First-principles data

cubic La2 O7 Rh2 (space group Fd-3m) was studied in DFT-r2SCAN, where its formation energy equals -2.22 eV/atom.
Within DFT-r2SCAN, monoclinic Pd2 Pt1 Y8 (space group C2/m) is found to have a net spin moment (with spin-orbit coupling) of 0.61 μB per formula unit.
Mg2ZnSb2 (space group P3m1) was studied in r²SCAN shifted to the HSE06 gap, where its refractive index at 589 nm (across c) equals 4.60 and its refractive index at 589 nm (along c) equals 5.02.
Within r²SCAN+rVV10, trigonal Co2 La6 Pd1 (space group P-31m) is found to have a plasma frequency of 2.94 eV, a rms Fermi velocity of 3.24 ×10⁵ m/s, a resistivity times mean free path of 19.8 ×10⁻¹⁶ Ω m², a lowest plasma frequency of 2.81 eV, a highest plasma frequency of 3.20 eV and a resistivity times mean free path along best axis of 16.7 ×10⁻¹⁶ Ω m².
Within DFT-r2SCAN, tetragonal Al2 B2 Co5 Zn1 (space group P4/mbm) is found to have a quadrupole coupling size (Al) of 2.16 MHz, a highest NQR line (Al) of 0.597 MHz, a field gradient Vzz (B) of 0.53 ×10²¹ V/m², a field gradient's asymmetry (B) of 0.98, a quadrupole coupling size (B) of 0.517 MHz and a highest NQR line (B) of 0.297 MHz.
monoclinic Br2 F1 Ge1 Rb1 (space group P2_1/m) was studied in r²SCAN+rVV10, where its field gradient Vzz (Rb) equals -2.62 ×10²¹ V/m², its field gradient's asymmetry (Rb) equals 0.12, its quadrupole coupling size (Rb) equals 8.45 MHz, its highest NQR line (Rb) equals 4.23 MHz, its field gradient Vzz (Ge) equals -14.6 ×10²¹ V/m² and its field gradient's asymmetry (Ge) equals 0.05.
hexagonal Cr3 Rb1 Se3 (space group P6_3/m) was studied in DFT-r2SCAN, where its field gradient Vzz (Rb) equals 2.29 ×10²¹ V/m², its field gradient's asymmetry (Rb) equals 0.00, its quadrupole coupling size (Rb) equals 7.38 MHz, its highest NQR line (Rb) equals 3.69 MHz, its field gradient Vzz (Cr) equals 2.78 ×10²¹ V/m² and its field gradient's asymmetry (Cr) equals 0.84.
Within DFT-r2SCAN, triclinic Ca2 O18 Ru7 (space group P-1) is found to have an elastic constant (C24) of -30.0 GPa, an elastic constant (C25) of 3.7 GPa, an elastic constant (C26) of -30.5 GPa, an elastic constant (C34) of -9.1 GPa, an elastic constant (C35) of -26.7 GPa and an elastic constant (C36) of 6.7 GPa.
NaTl3U2Te6 (space group C2/m) was studied in r²SCAN+rVV10, where its mean Bader basin volume (Na) equals 10.2 Å³, its mean Bader basin volume (Tl) equals 32.3 Å³, its mean Bader basin volume (U) equals 23.1 Å³ and its mean Bader basin volume (Te) equals 44.0 Å³.
Within DFT-r2SCAN, orthorhombic Mg2 Pt5 Si3 (space group Cmc2_1) is found to have an electrons per atom (filled shells, Pt 5d) of 9.1, a band centre from the Fermi level (filled shells, Pt 5d) of -4.23 eV, an electrons per atom (filled shells, Si 3p) of 3.0 and a band centre from the Fermi level (filled shells, Si 3p) of -4.96 eV.
Within r²SCAN+rVV10, monoclinic Rh1 S6 Ta2 (space group C2/m) is found to have an elastic constant (C46) of -1.1 GPa.
orthorhombic zirconium digermanide (space group Fddd) was studied in DFT-r2SCAN, where its formation energy equals -0.54 eV/atom.
YbCdTiSbO7 (space group Imma) was studied in DFT-r2SCAN, where its electrons per atom (filled shells, Ti 3d) equals 1.9, its band centre from the valence band top (filled shells, Ti 3d) equals -3.57 eV, its electrons per atom (filled shells, Sb 5s) equals 0.6, its band centre from the valence band top (filled shells, Sb 5s) equals -8.29 eV, its electrons per atom (filled shells, Sb 5p) equals 1.0 and its band centre from the valence band top (filled shells, Sb 5p) equals -4.99 eV.
orthorhombic thorium digermanide (space group Cmmm) was studied in DFT-r2SCAN, where its shear modulus equals 54.5 GPa, its Young's modulus equals 137 GPa, its Poisson ratio equals 0.26, its density equals 8.88 g/cm³, its hydrostatic bulk modulus equals 94.4 GPa and its universal anisotropy index equals 0.48. When ThGe2 (ZrSi2 type, Cmcm) is measured, the density is 8.64 g/cm³ (pycnometry).
triclinic Mn1 Na3 S6 Ti2 (space group P-1) was studied in DFT-r2SCAN, where its magnetic moment equals 0.00 μB/atom.
Within DFT-r2SCAN, triclinic C16H13N3 (space group P-1) is found to have a r2SCAN gap without the coupling of 2.11 eV.
Within r²SCAN+rVV10, orthorhombic Al4 Cd1 S7 (space group Pmn2_1) is found to have a nearest neighbours (Al–S) of 2.18 Å and a nearest neighbours (Cd–S) of 2.44 Å.
Within r²SCAN+rVV10, La6Bi3Sb2Te (space group C2/m) is found to have a states at Fermi level with spin-orbit coupling of 0.25 per eV per atom.
orthorhombic In1 S4 Si1 Tl1 (space group Pnma) was studied in DFT-r2SCAN, where its r2SCAN gap without the coupling equals 2.96 eV.
tetragonal Rh2 Ru1 Zr3 (space group P4/mmm) was studied in DFT-r2SCAN, where its interband ε2 (0.5 eV) equals 73, its interband ε2 (0.75 eV) equals 39, its interband ε2 (1 eV) equals 24, its interband ε2 (1.25 eV) equals 18, its interband ε2 (1.5 eV) equals 16 and its interband ε2 (2 eV) equals 13.
Within DFT-r2SCAN, orthorhombic O6 Rb1 Sb1 U1 (space group Imma) is found to have a nearest neighbours (Sb–O) of 1.96 Å, a nearest neighbours (U–O) of 2.05 Å and a nearest neighbours (Rb–O) of 3.01 Å.
Within r²SCAN+rVV10, monoclinic Br3 F1 Hg2 (space group C2/m) is found to have a distance to the next valence band of 0.01 eV.
Within DFT-r2SCAN, CaRu6As4 (space group P-6m2) is found to have a states at the Fermi level of 0.45 per eV per atom.
Within DFT-r2SCAN, orthorhombic Hf1 Ir6 Mg5 (space group Cmmm) is found to have an absorption of a small sphere in water (400 to 700 nm) of 20 μm²/μm³ and an absorption of a small sphere in water (700 to 1350 nm) of 7.2 μm²/μm³.